niobium silicide NbSi2 in P6222, hydrogen trapped by the niobium vacancy by RPBE on rescaled r2SCAN geometries (remark: not checked against measurements) -> log10 of the vacancy concentration per host atom required to trap 50% of the H at 100 °C -7.4, log10 of the vacancy concentration per host atom required to trap 50% of the H at 400 °C -4.5, log10 of the vacancy concentration per host atom required to trap 50% of the H at 800 °C -3.2
reaction Me-amd* → CH3NC(CH3)NCH2* + H* on Sc/Si-terminated ScSi(010) (axes c < a < b), Me-amd: N,N'-dimethylacetamidinate by harmonic transition-state theory on RPBE//rev-vdW-DF2 -> log10 k_fwd (s⁻¹) at 200 °C -1.6, log10 k_fwd (s⁻¹) at 300 °C 0.9, log10 k_fwd (s⁻¹) at 400 °C 2.7, log10 of the reverse reaction rate per site in s⁻¹ at unit coverages and 300 °C 5.1